Calculated properties

Calculations on L10 IrTa with GGA-PBEsol yield a lowest optical phonon at the zone centre (negative if imaginary) of 126.3 cm⁻¹, a resistivity from phonons at 300 K (in the basal plane) of 14.37 μΩ cm, a resistivity from phonons at 300 K (along c) of 13.47 μΩ cm, an electron-phonon coupling constant λ of 0.733 and an electrons' mean free path at 300 K of 6.051 nm. With r²SCAN, we obtain for AlAgRu4Mo2 (#166) (-3.6% strain applied along the [0001] axis) a lowest optical phonon at the zone centre (negative if imaginary) of 119.6 cm⁻¹. With MACE-MPA-0 (machine-learned potential), we obtain for Ga3B4P7 (#119) ((100) biaxial strain, ε = -3%) a lowest optical phonon at the zone centre (negative if imaginary) of 67.63 cm⁻¹. Calculations on Co2SnGe2 (P-3m1) with GGA-PBEsol yield a lowest optical phonon at the zone centre (negative if imaginary) of 52.94 cm⁻¹. With SevenNet-l3i5+D3(BJ) (machine-learned potential), we obtain for ZnCd2MgTe4 (#160) a lowest optical phonon at the zone centre (negative if imaginary) of 22.33 cm⁻¹. Calculations on A15 IrNb3 ((001) biaxial strain, ε = +0.5%) with HSE yield a lowest optical phonon at the zone centre (negative if imaginary) of 120.9 cm⁻¹. With HSEsol, we obtain for infinite-layer NiLaO2 (remark: doubtful) a lowest optical phonon at the zone centre (negative if imaginary) of -135.5 cm⁻¹. Calculations on GaInNa2Te4 (#121) with r²SCAN yield a lowest optical phonon at the zone centre (negative if imaginary) of 39.05 cm⁻¹. Calculations on ZnAsSe2S (#2) with r2SCAN+D3(BJ) yield a lowest optical phonon at the zone centre (negative if imaginary) of 44.85 cm⁻¹. With r²SCAN, we obtain for Ga4MgP4S (#160) a lowest optical phonon at the zone centre (negative if imaginary) of 49.32 cm⁻¹, a mean electronic relative permittivity of 8.094 and a long-wavelength refractive index (mean over directions) of 2.845. With EAM (force field), we obtain for AlPt4Ti (#65) (lattice fixed to that of TiCu4Al) a lowest optical phonon at the zone centre (negative if imaginary) of -59.12 cm⁻¹. With GGA-PBEsol, we obtain for Sn3Si5 (#121) a lowest optical phonon at the zone centre (negative if imaginary) of 71.46 cm⁻¹. Calculations on AgYSe2 (#10) with GGA-PBEsol yield a lowest optical phonon at the zone centre (negative if imaginary) of 49.53 cm⁻¹, a mean electronic relative permittivity of 8.632 and a long-wavelength refractive index (mean over directions) of 2.938. Calculations on In2Al2NSb3 (P3m1) with r²SCAN yield a lowest optical phonon at the zone centre (negative if imaginary) of 31.13 cm⁻¹. With r²SCAN, we obtain for Ga2AgZr (#123) (under 3 GPa pressure) a lowest optical phonon at the zone centre (negative if imaginary) of 95.89 cm⁻¹. With GAM, we obtain for InCoNiSc (#216) (lattice fixed to that of ScIrCoIn) a lowest optical phonon at the zone centre (negative if imaginary) of 165.0 cm⁻¹. Calculations on YScGe2O7 (C2) with HSE yield a lowest optical phonon at the zone centre (negative if imaginary) of 98.54 cm⁻¹. With HSE, we obtain for Ni2PdRu (#123) (lattice fixed to that of MnPdNi2) (remark: doubtful: it relaxed to a cell whose proportions differ from the given one's by over 8%) a lowest optical phonon at the zone centre (negative if imaginary) of 125.8 cm⁻¹. With r²SCAN, we obtain for CuCrTe4 (#10) ((100) biaxial strain, ε = +1.5%) a lowest optical phonon at the zone centre (negative if imaginary) of 50.26 cm⁻¹. With rigid-ion Morse (force field), we obtain for SnCa6O8 (#225) a lowest optical phonon at the zone centre (negative if imaginary) of 134.5 cm⁻¹. With HISS, we obtain for ScY2MgAs (#123) a lowest optical phonon at the zone centre (negative if imaginary) of 73.99 cm⁻¹. With MACE-MPA-0 (machine-learned potential), we obtain for In6Sr4O12Te (#217) a lowest optical phonon at the zone centre (negative if imaginary) of 25.69 cm⁻¹. Calculations on CuRbS (#194) with DFT-LDA yield a lowest optical phonon at the zone centre (negative if imaginary) of 67.20 cm⁻¹. Calculations on L12 Ni3Cr (#221) (-1% strain applied along the [001] axis) with MEAM (force field) yield a lowest optical phonon at the zone centre (negative if imaginary) of 187.1 cm⁻¹.